Calculations on the hexagonal BaCuP (101̄3) surface (P6₃/mmc, #194) with GGA-PBE yield a surface energy per unit area of 0.73 J/m2. With r²SCAN, we obtain for orthorhombic HfPoSe (Pnma, #62) a density of 8.27 g/cm^3, a ΔE vs. competing phases of 1 meV per atom, a cohesive energy of 4.80 eV per atom and a Fermi-level density of states of 0.10 per eV per atom. Calculations on boron-doped 4H-SiC with a doping concentration of 10^18 cm⁻³, grown at 1600 °C and anion share 1 with VASP (PBEsol with hybrid band edges) yield a log10 of the free hole concentration p in cm⁻³ of 15.86 and a supersaturation Δμ of -0.397 eV. Calculations on Pt4BiAs4P2 (Cc) with r²SCAN yield a volume of 18.7 A^3/atom.